monoclinic Li<sub>2</sub>FeF<sub>5</sub> (No. 8); r2SCAN+U; largest atomic moment: 4.01 μB; magnetisation: 0.00 T; lead of parallel spins over the best other order: -42 meV per magnetic atom
trigonal ZrS<sub>2</sub> (No. 164); HSE06+D3; calculated band gap: 1.38 eV; vs lab value: band gap = 1.82 eV